DFT results

We ran r²SCAN on a Bi₁₃O₂₀(110) slab (I23, #197) (top layer a half layer of Bi, then 3 O, from the bulk band edges) and found that its electron affinity is 4.21 eV.